Simulation summary

Li2Si2O5 (Ccc2) / r2SCAN / stiffness matrix element C$_{44}$: 40.7 GPa / stiffness matrix element C$_{55}$: 68.5 GPa / stiffness matrix element C$_{66}$: 58.1 GPa
cubic titanium monoantimonide (TiSb) (P2$_{1}$3), 121Sb Mössbauer resonance / r2SCAN / Sb Mössbauer isomer shift with respect to InSb: 0.72 mm/s / Sb quadrupole coupling constant: 3.56 mm/s / EFG tensor eigenvalue V$_{zz}$ for Sb: -8.13 ×10²¹ V/m² / Sb quadrupolar asymmetry parameter η$_{Q}$: 0.00
tetragonal Au$_{3}$Mn (P4/mmm) / r2SCAN / ⟨q$_{Bader}$⟩(Mn): 1.07 e / ⟨q$_{Bader}$⟩(Au): -0.36 e
orthorhombic Al$_{6}$TiSc$_{5}$ (Immm) / r2SCAN / total magnetic moment per atom: 0.00 μB per atom
triclinic C$_{12}$H$_{14}$N$_{2}$NiO$_{8}$ (P-1) / r2SCAN+rVV10 / total magnetic moment per atom: 0.05 μB per atom
orthorhombic MnLuLiO$_{3}$ (Cmcm) / HSE06 / calculated band gap: 2.89 eV
tetragonal Al$_{4}$Zn$_{3}$CuY$_{2}$ (P-4m2) / r2SCAN / average volume per atom: 18.0 Å3/atom
monoclinic PaSc$_{2}$K$_{3}$S$_{6}$ (C2/m) / r2SCAN / absolute value of the spin moment μ$_{S}$ at the Sc site (SOC included): 0.17 Bohr magnetons / absolute value of the spin moment μ$_{S}$ at the Pa site (SOC included): 0.90 Bohr magnetons
MoNiPt6 (P4/mmm) / r2SCAN / ⟨q$_{Bader}$⟩(Mo): 1.31 e / ⟨q$_{Bader}$⟩(Ni): 0.51 e / ⟨q$_{Bader}$⟩(Pt): -0.30 e
Sr4AmTi5O15 (C2/m) / r2SCAN+U / average volume per atom: 12.0 Å3/atom
Ba2Sr5Bi3O2 (I4/mmm) / r2SCAN+rVV10 / local magnetic moment on Ba: 0.10 Bohr magnetons
tetragonal Au$_{9}$Mn$_{2}$Mg (P4/mmm) / r2SCAN / absolute value of the spin moment μ$_{S}$ at the Mn site (SOC included): 4.39 Bohr magnetons
chalcopyrite cadmium silicon arsenide / r2SCAN / electron effective mass in the ab plane: 0.091 mₑ / electron effective mass along [001]: 0.078 mₑ
cubic GaTl$_{2}$LiF$_{6}$ (Fm-3m) / HSE06 / calculated band gap: 5.36 eV
monoclinic Nb$_{2}$Sc$_{4}$Si$_{3}$C$_{3}$ (C2/c) / r2SCAN / electron occupation of the 3d subshell per scandium atom: 1.8 / centre of gravity of the occupied Sc 3d states with respect to the Fermi energy: -2.40 eV / electron occupation of the 4d subshell per niobium atom: 4.1 / electron occupation of the 3p subshell per silicon atom: 3.0 / centre of gravity of the occupied Si 3p states with respect to the Fermi energy: -2.94 eV / electron occupation of the 2p subshell per carbon atom: 3.3
tetragonal Al$_{5}$Rh$_{2}$Hf (I4/mmm) / r2SCAN / average interband contribution to Im(ε) in the 800–2500 nm range: 25